Simulation summary

- Pt interstitial in a-Mo₂C, largest interstitial voids as initial sites, relaxed, arithmetic mean over sites: DFT-r2SCAN (remark: a learned potential made the glass) q_Bader(Pt) at the lowest-barrier saddle point -0.97 e, atoms-in-molecules (AIM) volume of Pt at the saddle of the easiest diffusion jump 19.4 Å^3, magnetic moment of Pt at the easiest hop's saddle 0 μB, Pt nearest-neighbor distance in the transition state of the easiest hop 2.37 Å
- solid Cr(C16H22Si2) (C16H22Si2 has SMILES C[Si](C)(c1ccccc1)[Si](C)(C)c1ccccc1), molecular crystal, orthorhombic, sp. gr. Pnma, 4 f.u. per unit cell: rev-vdW-DF2 average Cr–C bond length 2.144 Å, shortest intermolecular carbon–hydrogen contact distance 2.69 Å, min. intermol. H-H dist. 2.25 Å, shortest intermolecular silicon–hydrogen contact distance 3.36 Å
- amorphous In-Zn oxide (In:Zn = 1:3), Zn atom (neighbours O at 1.95, 1.98, 1.99 and 2.07 Å; nearest metal Zn at 2.81 Å; 2.43 Å from the defect) at interstitial H (charge +1; as a hydroxyl; nearest metals Zn at 2.4 Å, Zn at 2.4 Å, Zn at 2.6 Å, In at 2.6 Å and In at 2.9 Å): HSE06 ΔSCF on r²SCAN geometries (remark: not checked against measurements; a learned potential made the glass; without the cell's charged background, about 0.2 eV higher per unit of positive charge) Zn 2p core-level shift (CLS) from the mean Zn binding energy in the pristine film 0.04 eV
- θ-TaN(0001), with a full layer of NH in the places of the next N, reaction N-TaCl4* + H → N-TaCl3* + HCl (ligand's removal by a hydrogen atom; following N-H* + TaCl5 → N-TaCl4* + HCl; the grafted Ta is bonded to one N of the surface), surface supercell of 0.89 nm²: r²SCAN+rVV10 (remark: its electronic state is in doubt; other bonds change too) ZPE correction to the reaction energy, separated reactants → separated products 0.16 eV